Q: What does r²SCAN give for dissolved Ta in molybdenum monocarbide (P6̄m2) (chemical potentials bounded by the elemental phases or spontaneous vacancy formation, competing compounds not considered) (remark: not checked against measurements; this route is in doubt)?
A: The equilibrium activation energy of diffusion as an interstitial, from its most stable site (Mo-rich) is 12.65 eV and the equilibrium activation energy of diffusion as an interstitial, from its most stable site (C-rich) is 13.08 eV.

Q: What does optB86b-vdW on r²SCAN geometries give for dissolved Cr in tungsten mononitride (Pm3̄m) (chemical potentials bounded by the elemental phases or spontaneous vacancy formation, competing compounds not considered) (remark: not checked against measurements)?
A: The equilibrium activation energy of diffusion as an interstitial, from its most stable site (W-rich) is 5.73 eV and the equilibrium activation energy of diffusion as an interstitial, from its most stable site (N-rich) is 5.77 eV.

Task: estimate the RPBE on r²SCAN geometries result for dissolved Be in iridium(IV) oxide (P4₂/mnm) (chemical potentials bounded by the elemental phases or spontaneous vacancy formation, competing compounds not considered) (remark: not checked against measurements).
Answer: equilibrium activation energy of diffusion as an interstitial, from its most stable site (Ir-rich) 1.86 eV and equilibrium activation energy of diffusion as an interstitial, from its most stable site (O-rich) 3.68 eV

Task: estimate the optB86b-vdW on r²SCAN geometries result for dissolved Mn in Ta (P42/mnm) (remark: the same calculation in r2SCAN missed its lab check).
Answer: equilibrium activation energy of diffusion as an interstitial, from its most stable site 2.93 eV

Q: What does r²SCAN give for dissolved Rh in trinickel silicide (Pm3̄m) (chemical potentials bounded by the elemental phases or spontaneous vacancy formation, competing compounds not considered) (remark: not checked against measurements)?
A: The equilibrium activation energy of diffusion as an interstitial, from its most stable site (Ni-rich) is 4.91 eV and the equilibrium activation energy of diffusion as an interstitial, from its most stable site (Si-rich) is 5.49 eV.

Task: estimate the PBEsol on r²SCAN geometries result for dissolved Ge in hafnium(IV) carbide (Fm3̄m) (chemical potentials bounded by the elemental phases or spontaneous vacancy formation, competing compounds not considered) (remark: not checked against measurements).
Answer: equilibrium activation energy of diffusion as an interstitial, from its most stable site (Hf-rich) 7.64 eV and equilibrium activation energy of diffusion as an interstitial, from its most stable site (C-rich) 6.42 eV

Task: estimate the RPBE on r²SCAN geometries result for dissolved Ga in Ta₄N₅ (I4/m) (chemical potentials bounded by the elemental phases or spontaneous vacancy formation, competing compounds not considered) (remark: not checked against measurements; this route is in doubt).
Answer: equilibrium activation energy of diffusion as an interstitial, from its most stable site (Ta-rich) 4.36 eV and equilibrium activation energy of diffusion as an interstitial, from its most stable site (N-rich) 5.80 eV

Task: estimate the PBEsol on r²SCAN geometries result for dissolved Mn in rhodium monosilicide (Pnma) (chemical potentials bounded by the elemental phases or spontaneous vacancy formation, competing compounds not considered) (remark: not checked against measurements).
Answer: equilibrium activation energy of diffusion as an interstitial, from its most stable site (Rh-rich) 2.92 eV and equilibrium activation energy of diffusion as an interstitial, from its most stable site (Si-rich) 4.36 eV

Q: What does optB86b-vdW on r²SCAN geometries give for dissolved Nb in vanadium(III) nitride (P6̄m2) (chemical potentials bounded by the elemental phases or spontaneous vacancy formation, competing compounds not considered) (remark: not checked against measurements)?
A: The equilibrium activation energy of diffusion as an interstitial, from its most stable site (V-rich) is 11.98 eV and the equilibrium activation energy of diffusion as an interstitial, from its most stable site (N-rich) is 14.72 eV.

Q: What does RPBE on r²SCAN geometries give for dissolved Zn in TaN (P-62m) (rich limits set by the pure elements or spontaneous vacancies, ignoring other compounds) (remark: not checked against measurements; may not be converged with the cell's size; this route is in doubt)?
A: The equilibrium activation energy of diffusion as an interstitial, from its most stable site (Ta-rich) is 7.25 eV and the equilibrium activation energy of diffusion as an interstitial, from its most stable site (N-rich) is 9.22 eV.

Q: What does r²SCAN give for dissolved Sn in niobium(III) nitride (P6̄m2) (chemical potentials bounded by the elemental phases or spontaneous vacancy formation, competing compounds not considered) (remark: not checked against measurements)?
A: The equilibrium activation energy of diffusion as an interstitial, from its most stable site (Nb-rich) is 12.07 eV and the equilibrium activation energy of diffusion as an interstitial, from its most stable site (N-rich) is 14.72 eV.

Q: What does optB86b-vdW on r²SCAN geometries give for dissolved Ni in Nb4N3 (I4/mmm) (rich limits set by the pure elements or spontaneous vacancies, ignoring other compounds) (remark: not checked against measurements; this route is in doubt)?
A: The equilibrium activation energy of diffusion as an interstitial, from its most stable site (Nb-rich) is 3.63 eV and the equilibrium activation energy of diffusion as an interstitial, from its most stable site (N-rich) is 4.94 eV.

Task: estimate the r²SCAN result for dissolved Mn in Mo2C (Pbcn) (rich limits set by the pure elements or spontaneous vacancies, ignoring other compounds) (remark: not checked against measurements; this route is in doubt).
Answer: equilibrium activation energy of diffusion as an interstitial, from its most stable site (Mo-rich) 4.75 eV and equilibrium activation energy of diffusion as an interstitial, from its most stable site (C-rich) 5.01 eV

Task: estimate the r²SCAN result for dissolved Na in Ti2N (P42/mnm) (rich limits set by the pure elements or spontaneous vacancies, ignoring other compounds) (remark: not checked against measurements).
Answer: equilibrium activation energy of diffusion as an interstitial, from its most stable site (Ti-rich) 2.51 eV and equilibrium activation energy of diffusion as an interstitial, from its most stable site (N-rich) 4.71 eV

Q: What does PBEsol on r²SCAN geometries give for dissolved In in zirconium(III) nitride (Fm3̄m) (chemical potentials bounded by the elemental phases or spontaneous vacancy formation, competing compounds not considered) (remark: not checked against measurements)?
A: The equilibrium activation energy of diffusion as an interstitial, from its most stable site (Zr-rich) is 10.10 eV and the equilibrium activation energy of diffusion as an interstitial, from its most stable site (N-rich) is 13.07 eV.

Q: What does r²SCAN give for dissolved Ni in titanium disilicide (Cmcm) (chemical potentials bounded by the elemental phases or spontaneous vacancy formation, competing compounds not considered) (remark: not checked against measurements)?
A: The equilibrium activation energy of diffusion as an interstitial, from its most stable site (Ti-rich) is 4.52 eV and the equilibrium activation energy of diffusion as an interstitial, from its most stable site (Si-rich) is 3.81 eV.

Q: What does RPBE on r²SCAN geometries give for dissolved Au in zirconium boride (P6/mmm) (chemical potentials bounded by the elemental phases or spontaneous vacancy formation, competing compounds not considered) (remark: not checked against measurements; may not be converged with the cell's size; this route is in doubt)?
A: The equilibrium activation energy of diffusion as an interstitial, from its most stable site (Zr-rich) is 10.06 eV and the equilibrium activation energy of diffusion as an interstitial, from its most stable site (B-rich) is 9.98 eV.

Task: estimate the PBEsol on r²SCAN geometries result for dissolved Ti in Mo3Si (Pm-3n) (rich limits set by the pure elements or spontaneous vacancies, ignoring other compounds) (remark: not checked against measurements).
Answer: equilibrium activation energy of diffusion as an interstitial, from its most stable site (Mo-rich) 8.38 eV and equilibrium activation energy of diffusion as an interstitial, from its most stable site (Si-rich) 8.87 eV

Task: estimate the PBEsol on r²SCAN geometries result for dissolved Mg in tungsten hemicarbide (P3̄1m) (chemical potentials bounded by the elemental phases or spontaneous vacancy formation, competing compounds not considered) (remark: not checked against measurements).
Answer: equilibrium activation energy of diffusion as an interstitial, from its most stable site (W-rich) 6.59 eV and equilibrium activation energy of diffusion as an interstitial, from its most stable site (C-rich) 6.69 eV

Task: estimate the PBEsol on r²SCAN geometries result for dissolved Pt in tungsten monocarbide (P6̄m2) (chemical potentials bounded by the elemental phases or spontaneous vacancy formation, competing compounds not considered) (remark: not checked against measurements).
Answer: equilibrium activation energy of diffusion as an interstitial, from its most stable site (W-rich) 10.15 eV and equilibrium activation energy of diffusion as an interstitial, from its most stable site (C-rich) 10.64 eV

Task: estimate the r²SCAN result for dissolved Mn in zirconium (P6₃/mmc) (remark: this method missed its lab check).
Answer: equilibrium activation energy of diffusion as an interstitial, from its most stable site 1.80 eV

Task: estimate the optB86b-vdW on r²SCAN geometries result for dissolved Mg in divanadium nitride (P3̄1m) (chemical potentials bounded by the elemental phases or spontaneous vacancy formation, competing compounds not considered) (remark: not checked against measurements).
Answer: equilibrium activation energy of diffusion as an interstitial, from its most stable site (V-rich) 5.76 eV and equilibrium activation energy of diffusion as an interstitial, from its most stable site (N-rich) 7.41 eV

Q: What does PBEsol on r²SCAN geometries give for dissolved Ti in niobium subnitride (P3̄1m) (chemical potentials bounded by the elemental phases or spontaneous vacancy formation, competing compounds not considered) (remark: not checked against measurements)?
A: The equilibrium activation energy of diffusion as an interstitial, from its most stable site (Nb-rich) is 7.32 eV and the equilibrium activation energy of diffusion as an interstitial, from its most stable site (N-rich) is 8.93 eV.

Q: What does r²SCAN give for dissolved Cd in titanium diboride (P6/mmm) (chemical potentials bounded by the elemental phases or spontaneous vacancy formation, competing compounds not considered) (remark: not checked against measurements; may not be converged with the cell's size; this route is in doubt)?
A: The equilibrium activation energy of diffusion as an interstitial, from its most stable site (Ti-rich) is 9.12 eV and the equilibrium activation energy of diffusion as an interstitial, from its most stable site (B-rich) is 12.28 eV.

Q: What does r²SCAN give for dissolved Pd in hafnium metal (P6₃/mmc) (remark: this method missed its lab check)?
A: The equilibrium activation energy of diffusion as an interstitial, from its most stable site is 2.26 eV.

Q: What does r²SCAN give for dissolved Rh in dinickel silicide (Pnma) (chemical potentials bounded by the elemental phases or spontaneous vacancy formation, competing compounds not considered) (remark: not checked against measurements)?
A: The equilibrium activation energy of diffusion as an interstitial, from its most stable site (Ni-rich) is 4.74 eV and the equilibrium activation energy of diffusion as an interstitial, from its most stable site (Si-rich) is 5.53 eV.

Q: What does r²SCAN give for dissolved Ta in IrSi (Pnma) (rich limits set by the pure elements or spontaneous vacancies, ignoring other compounds) (remark: not checked against measurements)?
A: The equilibrium activation energy of diffusion as an interstitial, from its most stable site (Ir-rich) is 3.95 eV and the equilibrium activation energy of diffusion as an interstitial, from its most stable site (Si-rich) is 4.31 eV.

Q: What does RPBE on r²SCAN geometries give for dissolved Na in niobium disilicide (P6₂22) (chemical potentials bounded by the elemental phases or spontaneous vacancy formation, competing compounds not considered) (remark: not checked against measurements)?
A: The equilibrium activation energy of diffusion as an interstitial, from its most stable site (Nb-rich) is 4.20 eV and the equilibrium activation energy of diffusion as an interstitial, from its most stable site (Si-rich) is 4.14 eV.

Task: estimate the PBEsol on r²SCAN geometries result for dissolved Cu in Pd2Si (P-62m) (rich limits set by the pure elements or spontaneous vacancies, ignoring other compounds) (remark: not checked against measurements; this route is in doubt).
Answer: equilibrium activation energy of diffusion as an interstitial, from its most stable site (Pd-rich) 2.78 eV and equilibrium activation energy of diffusion as an interstitial, from its most stable site (Si-rich) 2.79 eV

Q: What does optB86b-vdW on r²SCAN geometries give for dissolved Rh in MoP (P-6m2) (rich limits set by the pure elements or spontaneous vacancies, ignoring other compounds) (remark: not checked against measurements)?
A: The equilibrium activation energy of diffusion as an interstitial, from its most stable site (Mo-rich) is 5.19 eV and the equilibrium activation energy of diffusion as an interstitial, from its most stable site (P-rich) is 6.57 eV.

Task: estimate the PBEsol on r²SCAN geometries result for dissolved Ir in tungsten silicide (I4/mmm) (chemical potentials bounded by the elemental phases or spontaneous vacancy formation, competing compounds not considered) (remark: not checked against measurements; may not be converged with the cell's size; this route is in doubt).
Answer: equilibrium activation energy of diffusion as an interstitial, from its most stable site (W-rich) 6.83 eV and equilibrium activation energy of diffusion as an interstitial, from its most stable site (Si-rich) 8.17 eV

Task: estimate the optB86b-vdW on r²SCAN geometries result for dissolved Re in TiSi (Pnma) (rich limits set by the pure elements or spontaneous vacancies, ignoring other compounds) (remark: not checked against measurements).
Answer: equilibrium activation energy of diffusion as an interstitial, from its most stable site (Ti-rich) 5.15 eV and equilibrium activation energy of diffusion as an interstitial, from its most stable site (Si-rich) 5.74 eV